Calculated properties

| formula | symmetry | system | functional | remark | result |
|---|---|---|---|---|---|
| Y3Ru3Ga8 | C2/m | Sc substituting for Y (16-fold site), 1 in 6 | LDA | - | electronic density of states near the Fermi level (within about 0.4 eV) 0.542 states/eV per atom |
| NiCo14Ir | P4/mmm, #123 | Ga_Co defect (site 5 of 5), 1 out of 28 | r2SCAN | - | electronic density of states near the Fermi level (within about 0.4 eV) 0.794 states/eV per atom; DOS spin polarization near E_F -64.98 %; maximum site-projected spin moment 1.998 μ_B |
| AlHf4C2Se | P-6m2, #187 | - | MS-PBEl | - | electronic density of states near the Fermi level (within about 0.4 eV) 0.237 states/eV per atom |
| HfTiGe | P4/nmm | neutral Ge vacancy, 24-atom cell | HSE06 | - | electronic density of states near the Fermi level (within about 0.4 eV) 0.622 states/eV per atom |
| HfSc4N4 | R-3m, #166 | - | r2SCAN-L | - | electronic density of states near the Fermi level (within about 0.4 eV) 0.367 states/eV per atom |
| RuPt14Pd | P4/mmm | neutral Pt vacancy (site 1 of 5), 32-atom cell | PBEsol | - | electronic density of states near the Fermi level (within about 0.4 eV) 1.407 states/eV per atom |
| CoNiInSb | Pmma | neutral In vacancy, 32-atom cell | SOGGA11 | - | electronic density of states near the Fermi level (within about 0.4 eV) 0.783 states/eV per atom; DOS spin polarization near E_F -31.60 %; net spin magnetic moment per cell 6.939 μ_B; maximum site-projected spin moment 1.028 μ_B |
| In2SbTe | P4/mmm, #123 | - | r2SCAN | - | electronic density of states near the Fermi level (within about 0.4 eV) 0.346 states/eV per atom |
| Ni9PdCo3Fe3 | Pm, #6 | Vac_Ni^{0} defect (site 4 of 9), simulation box of 32 atoms | HSE06 | - | electronic density of states near the Fermi level (within about 0.4 eV) 0.270 states/eV per atom; DOS spin polarization near E_F -27.34 %; net spin magnetic moment per cell 44.41 μ_B; maximum site-projected spin moment 3.419 μ_B |
| MoSi2-type PdTi2 | I4/mmm, #139 | W_Pd defect, with 20% tungsten | r2SCAN | - | electronic density of states near the Fermi level (within about 0.4 eV) 0.874 states/eV per atom |
| La4Ge3 | I-43d, #220 | Vac_La^{0} defect, simulation box of 28 atoms | PBEsol | doubtful | electronic density of states near the Fermi level (within about 0.4 eV) 0.732 states/eV per atom |
| Al3Ga4ZnCa2 | P-4m2, #115 | - | HSE06 | - | electronic density of states near the Fermi level (within about 0.4 eV) 0.191 states/eV per atom |